* Se substituted for the threefold-coordinated N of a dangling bond backed by three Ga, near the interface of Si$_{3}$N$_{4}$ with the polar faces of GaN, 1.0 Å from the Si$_{3}$N$_{4}$/N-face GaN(000-1) interface (interface 2), on the GaN side: HSE06 hybrid DFT (remark: one site in one model; shallow levels aren't counted) thermodynamically stable charge state for E$_{F}$ at the GaN valence band maximum 2 e, stable charge state for the Fermi level at the GaN conduction band minimum 0.00 e
* Ta adatom on a freestanding 2H-WS$_{2}$ monolayer: rev-vdW-DF2 (remark: the same atoms are lower as another defect; not checked against measurements) neutral defect formation energy referenced to bcc Ta 5.51 eV
* amorphous multicomponent oxide with In, Ga and Zn cations in a mole ratio of 4:1:1, O atom (bonded to 1 In, 1 Ga and 1 Zn; to 2 In and 1 Ga without the defect; 2.21 Å from the defect) at an O vacancy holding one H (charge +1; as H on metal; the missing O was bonded to 2 In, 1 Ga and 1 Zn; nearest metals Ga at 1.6 Å, Zn at 2.1 Å, In at 2.4 Å, In at 2.5 Å and Ga at 3.2 Å): r2SCAN meta-GGA (remark: not checked against measurements; a learned potential made the glass; without the cell's charged background, about 0.2 eV higher per unit of positive charge; with the core hole its sign may differ) initial-state O 1s core-level binding energy shift relative to the O average in the defect-free film 0.00 eV, initial-state O 1s core-level binding energy shift relative to the same atom in the defect-free structure -0.07 eV
* adsorbed N$_{2}$O on a bare monoclinic HfO$_{2}$ (001) surface, undissociated, 0.95 molecules/nm²: ωB97M-V//r²SCAN+rVV10 (remark: the surface is metastable, as it has a lower form) adsorption energy E$_{ads}$ (negative = exothermic) -0.85 eV
* Au in Fm-3m, Au migration by the vacancy mechanism, self-diffusion: r2SCAN meta-GGA (remark: not checked against measurements) migration barrier in all three dimensions 0.51 eV
* reaction Mo(CH2CHCH2)Cp(CO)2* + O* → Mo(CH2CHCH2)(CO)2* + cyclo[CH(O)CHCHCHCH]* on Mo(110) precovered with 4.6 O per nm², lateral cell area: 1.75 nm²: rev-vdW-DF2 (remark: this method missed its lab check on clean surfaces' barriers; the barrier may be too low, as DFT didn't follow the whole path; DFT didn't follow the whole path) barrier height from the separately adsorbed reactants 3.63 eV
* decomposition of AlI$_{3}$* to AlI$_{2}$* + I* on Al/Ir-terminated IrAl(110) preloaded with 4.9 I/nm², lateral cell area: 1.02 nm²: RPBE//rev-vdW-DF2 TS energy shift, covered minus clean surface, gas-referenced 3.51 eV
* Al3 Ga1 P4 in P-43m, point defect Nb$_\text{Al}$, ordered alloy: HSE06 hybrid DFT (remark: a charge may not be stable) highest stable charge state 2 e
* Si$_{3}$H$_{8}$* dissociation to SiH$_{3}$SiHSiH$_{3}$* + H* on the (112) face of Si-terminated tetragonal MoSi$_{2}$ carrying 4.0 N(CH$_{3}$)$_{2}$ per nm², lateral cell area: 1.24 nm²: RPBE//rev-vdW-DF2 (remark: the reactant is unbound in this method, so this means little) E$_{a}$ from the adsorbed reactant 2.31 eV
* Si-doped layered hexagonal AlN with charge-compensating cation vacancies (Si on 6.25%, vacancies on 2.08% of cation sites), layers held flat, in-plane lattice fixed to that of wurtzite (0001) at +2% biaxial strain, one Al$_{44}$Si$_{3}$N$_{48}$ special quasirandom structure: DFT (PBEsol) (remark: not checked against measurements) energy relative to the wurtzite film 237.5 meV per formula unit
* I transfer from adsorbed SiI$_{2}$N(C(CH$_{3}$)(NCH(CH$_{3}$)$_{2}$))(CH(CH$_{3}$)$_{2}$) to the Co/Si-terminated CoSi$_{2}$(110) surface (forming SiIN(C(CH$_{3}$)(NCH(CH$_{3}$)$_{2}$))(CH(CH$_{3}$)$_{2}$)* and I*): RPBE//rev-vdW-DF2 (remark: the saddle has no imaginary mode on a rigid slab) E$_{a}$ from the adsorbed reactant 0.44 eV
* amorphous As2Se3, reaction As-As + HF → As-F + H-As of one molecule with one As-As bond, at one 2.51 Å bond picked as typical, with the attacked As bonded to 2 Se and 1 As, and the leaving As to 2 Se and 1 As at angles of 94° and 101° to the bond, at the transition state: r²SCAN+rVV10 (remark: a learned potential made the glass; the highest of 3 saddles; a higher saddle may lie on the way) imaginary vibrational frequency with the remaining glass atoms frozen 112 cm-1, attacked arsenic to leaving arsenic distance 2.59 Å, distance between the attacked As and the F of the molecule 2.28 Å, distance between the F of the molecule and the transferred H 2.43 Å, distance between the leaving-group arsenic and the transferring hydrogen 1.51 Å